Formula  Functional  Remark  Result
CdGeAs₂(110) deposited on CdSiAs₂(110)  r2SCAN+rVV10 with dielectric-dependent hybrid r2SCAN band edges  not checked against measurements  ΔEv (CdGeAs₂ relative to CdSiAs₂) 0.26 eV; ΔEc (CdGeAs₂ relative to CdSiAs₂) -0.83 eV
P42/nmc HgI2(001) on C2/m GaTe(20-1)  r2SCAN+rVV10 with HSE06 band edges  -  ΔEv (HgI₂ relative to GaTe) -1.14 eV; ΔEc (HgI₂ relative to GaTe) -1.02 eV
Cu₃VSe₄(110) deposited on InGaP₂(112) [zincblende (110)]  r2SCAN+rVV10 with HSE06 band edges  -  ΔEv (Cu₃VSe₄ relative to InGaP₂) 0.25 eV; ΔEc (Cu₃VSe₄ relative to InGaP₂) 0.17 eV
HfSe₂(0001) deposited on hexagonal CdS(112̄0)  r2SCAN+rVV10 with HSE06 band edges  -  ΔEv (HfSe₂ relative to CdS) 0.55 eV; ΔEc (HfSe₂ relative to CdS) -0.64 eV